Simulation summary

tetragonal rutile O<sub>2</sub>Sn, rhenium incorporated on the tin sublattice, charge +2, spin 1/2, about D2h symmetry, nucleus: Sn with 6 O at 2.04 to 2.14 Å, 3.22 Å from the atom with the most spin, mean of 2 alike; r2SCAN on HSE06 geometries; net spin on the atom (in its Voronoi cell): 0.025 electrons
pristine Ir(111), band of the wag of NH2 bonded to two Ir (the higher in wavenumber of 2 such; one mode per cell) at the reacting site after the step N2H4 → NH2* + NH2* (N2H4 dissociates at its N-N bond), cell area 1.0 nm²; DFT (PBEsol) (remark: such values missed their lab check in r2SCAN+rVV10; the product may have lower forms); harmonic wavenumber: 843 cm-1
electron-impact ion-pair formation from gas-phase Pd(CO)3 producing Pd(CO)2⁻ and CO⁺; CCSD(T)//ωB97X-D3(BJ) (remark: not checked against measurements); thermochemical threshold energy at 0 K: 14.21 eV
a-In-Ga-O (cation ratio In:Ga = 1:5), Ga atom (neighbours O at 1.86, 1.90, 1.90, 1.91 and 2.05 Å; nearest metal Ga at 2.67 Å; 2.1 Å from the defect) at an O vacancy (charge +2; the missing O was bonded to 3 Ga; nearest metals Ga at 2.1 Å, Ga at 2.5 Å, Ga at 2.8 Å, Ga at 3.1 Å and Ga at 3.2 Å); r2SCAN meta-GGA (remark: not checked against measurements; a learned potential made the glass; without the cell's charged background, about 0.2 eV higher per unit of positive charge; with the core hole its sign may differ); initial-state Ga 1s binding-energy shift (relative to its element's mean in the defect-free film): 0.00 eV; initial-state Ga 1s binding-energy shift (relative to the same atom without the defect): 0.40 eV
atomic Al adsorbed on Al/Ru-terminated RuAl(110); rev-vdW-DF2 (remark: this method missed its lab check); formation energy (against Al(s)): -0.88 eV
HfO2:(Sc,P) in the polar Pca2₁ phase, on 9.38% and 9.38% of cation sites respectively, unstressed, one Hf26Sc3P3O64 SQS, uniform polarization inversion, SA-type oxygen displacement across the cation planes, Pbcm structure on the path; r2SCAN+rVV10; volume per cation site (at the transition state): 32.54 Å³; calculated band gap (at the transition state): 4.14 eV
a Si vacancy near the interface of Si4O5N2 on Si(001), 7.7 Å into the Si from interface 1, at a site bonded to 4 Si; HISS (remark: one site in one model; a nearby site is lower; a lower state of another sort isn't counted; a broken-symmetry spin state; the same calculation in HSE06 missed its lab check); effective correlation energy U (charge +1): 0.27 eV; effective correlation energy U (charge 0): 0.90 eV
gaseous AuO, name: gold monoxide; binary-encounter-Bethe (BEB) theory on Hartree-Fock orbitals with an ωB97M-V threshold (remark: not checked against measurements); total electron-impact ionization cross section at 10 eV: 0.0197 Å²; total electron-impact ionization cross section at 12 eV: 0.258 Å²
added W atom in a-Si4O5N2, charge q = 0, average of all cells; r2SCAN meta-GGA (remark: a learned potential made the glass); Bader charge of W (at the start of migration): 1.04 e; net spin moment (at the start of migration): 3 μB; distance from W to its nearest atom (at the start of migration): 1.98 Å; strain energy of the glass (at the start of migration): 4.79 eV
Ru (space group P63/mmc), cleavage through a sheet of Rh on Ru sites in the (0001) plane, 3.95 Rh per nm² or 1 per 4 primitive cells of the plane, neutral cell, cut between atomic planes 2.13 Å apart, with Rh in the crystal before cleaving; r2SCAN meta-GGA (remark: estimated from the stress that remains); expansion normal to the sheet: -0.01 Å
low-density a-InGaZnO4 (ρ = 5.53 g/cm³), O atom (neighbours Zn at 1.87 Å (which has 4 O), In at 2.03 Å (4 O), In at 2.08 Å (5 O)), quenched structure 6, no defects, broadening of 1 eV, energy axis shifted so the ZnO peak matches experiment; r2SCAN with a full core hole (remark: such values missed their lab check; a learned potential made the glass); onset of the O K-edge absorption (where the cross-section reaches 0.25 Mb): 531.47 eV; centroid of the O K-edge absorption (over 528 to 548 eV): 538.48 eV; peak energy of the O K-edge absorption (1st of 4 peaks): 533.4 eV; peak energy of the O K-edge absorption (2nd of 4 peaks): 537.7 eV; peak energy of the O K-edge absorption (3rd of 4 peaks): 541.1 eV; peak energy of the O K-edge absorption (4th of 4 peaks): 543.9 eV
diamond cubic Si (space group Fd-3m), Au on Si's site next to interstitial Fe, charge +1, spin 1, about Cs symmetry, nucleus: Si with 4 Si at 2.34 to 2.40 Å and 1 Fe at 2.57 Å, 2.57 Å from the atom with the most spin; HSE06 hybrid DFT (remark: may be spin-contaminated; the isotropic part lacks core polarization); principal ²⁹Si hyperfine value (smallest in size): -9.96 MHz; principal ²⁹Si hyperfine value (middle in size): -13.4 MHz; principal ²⁹Si hyperfine value (largest in size): -14.4 MHz
O-covered ZrN(100) at a coverage of 9.5 O atoms/nm², starting from the clean surface, reaction O(g) → O(surface), 0.84 nm² surface cell; rev-vdW-DF2//r2SCAN+rVV10 (remark: not checked against measurements; a rebuilt layer, which a real surface needn't reach; the slab may be too thin); mean reaction energy (from zero up to this coverage): -6.93 eV
a-InGaZnO (In:Ga:Zn = 3:2:1), O atom (bonded to 2 In, 1 Ga and 1 Zn at 1.81 to 2.47 Å), non-defective cell, melt-quench realization 5; r2SCAN with semicore states (remark: such values missed their lab check; a learned potential made the glass); quadrupole coupling C_Q of ¹⁷O: 3.29 MHz
SiO2(101) (α-cristobalite, 4.9 single silanols/nm²), band of the antisymmetric Hf-Cl stretch of Cl bonded to Hf (one mode per cell) at the reacting site after the step Zn-O-H* + HfCl4 → Zn-O-HfCl3* + HCl (earlier: ZnMe2 binds at O-H and loses Me as CH4, then H2O replaces the grafted group's Me with OH, releasing CH4), cell area 1.6 nm²; r2SCAN+rVV10 (remark: such values missed their lab check in r2SCAN+rVV10; the product may have lower forms; less sure, as it couples to atoms that were held); harmonic wavenumber: 388 cm-1; harmonic wavenumber with D in place of H: 387 cm-1
wurtzite gallium(III) nitride (space group P63mc), v_N-Sn_Ga associate, lowest formation energy configuration for each q; r2SCAN meta-GGA (remark: not checked against measurements); lowest principal value of the elastic dipole (positive if it expands the crystal) (charge +1, Fermi level at the valence band top): 2.0 eV; middle principal value of the elastic dipole (positive if it expands the crystal) (charge +1, Fermi level at the valence band top): 5.4 eV; highest principal value of the elastic dipole (positive if it expands the crystal) (charge +1, Fermi level at the valence band top): 11.9 eV
4H-silicon carbide, Pd_Si center, 4H polytype, charge -2, spin 1, on the hexagonal site of Si, about C3v symmetry, nucleus: Si with 4 C at 1.80 to 1.90 Å, 3.08 Å from the atom with the most spin, mean of 3 alike; HSE06 hybrid DFT (remark: the ground state is unsure; the isotropic part lacks core polarization); principal ²⁹Si hyperfine value (smallest in size): -7.70 MHz; principal ²⁹Si hyperfine value (middle in size): -7.80 MHz; principal ²⁹Si hyperfine value (largest in size): -9.39 MHz
amorphous In-Zn oxide (In:Zn = 2:1), O atom (bonded to 1 In and 3 Zn; 3.62 Å from the defect) at an O vacancy (charge 0; the missing O was bonded to 3 In and 1 Zn; nearest metals In at 1.7 Å, In at 2.2 Å, Zn at 2.3 Å, In at 2.7 Å and Zn at 3.4 Å); r2SCAN meta-GGA (remark: not checked against measurements; a learned potential made the glass; it may ionize in a larger cell; with the core hole its sign may differ); initial-state O 1s binding-energy shift (relative to its element's mean in the defect-free film): 0.06 eV; initial-state O 1s binding-energy shift (relative to the same atom without the defect): -0.17 eV
near-interface P vacancy in a pseudomorphic In0.5Ga0.5P/GaAs(001) heterostructure, 0.7 Å into the In0.5Ga0.5P from interface 1, at a site bonded to 3 Ga + 1 In, Fermi level at the VBM of GaAs, against black P; HSE06 hybrid DFT (remark: one site in one model; includes a wider rearrangement of the stack; not converged with the cell's size; not checked against measurements); formation energy (charge -3): 6.40 eV
V_O with added Se near the a-Al2O3/a-InGaZnO4 interface, z = 0.2 Å into amorphous InGaZnO4, with z = 0 at interface 1; HISS (remark: one site in one model; the passivant doesn't stay bonded at the defect; includes a wider rearrangement of the stack; an unsure charge correction; its depth differs with its charge; the same calculation in HSE06 missed its lab check); transition level above valence band of amorphous InGaZnO4 (+6/+4): 1.47 eV
HNMe2 adsorbed on β-Si3N4(10-10) with 4.5 NH2 and 4.5 NH per nm², intact molecule, surface coverage 0.76 nm^-2; RPBE-D3//r2SCAN+rVV10 (remark: not checked against measurements); adsorption energy (negative if bound): -0.60 eV
breaking of the Ti-O bond in a cluster model of TiO2, TiF3-OTi(OH)3, by HF with H3O⁺ participation in the aqueous phase, route starting with metal binding of the new group, in 1 M pre-associated etchant with 3 extra explicit solvent waters; ωB97M-V/SMD//B3LYP-D4 (remark: this method missed its lab check; the metal has fewer neighbors than in many solids, so may react far more easily than its film; the metal may hold too few waters; ωB97M-V's barriers on metals are below measured ones; forms with a further bridge, which can be much lower, were left out); Gibbs energy barrier at 25 °C (largest rise from the reactants or any minimum reached first): 49.9 kJ/mol; log10 of the Eyring rate per bond in s⁻¹ (25 °C, 1 mol/L of preassociated etchant): 4.1
antipolar orthorhombic (Pbca) Hf0.5Zr0.5O2 with Al on 6.25% of the cation sites and P on 6.25% of the cation sites, stress-free, one quasi-random Hf14Zr14Al2P2O64 cell; r2SCAN meta-GGA (remark: not checked against measurements); shortest edge of the pseudocubic cell: 5.035 Å; middle edge of the pseudocubic cell: 5.088 Å; longest edge of the pseudocubic cell: 5.181 Å
a-In-Zn-O (cation ratio In:Zn = 5:1), O atom (bonded to 3 In and 1 Zn at 2.09 to 2.16 Å), non-defective cell, melt-quench realization 4; LAK on r2SCAN geometries (remark: such values missed their lab check; a learned potential made the glass); quadrupole coupling C_Q of ¹⁷O: -2.83 MHz